When a freestanding sheet of S$_6$Se$_2$Sn$_3$Ta in #6 (1 monolayer) is calculated with r²SCAN-L, the DOS near E$_F$ (about ±0.2 eV) is 0.152 states/eV per atom.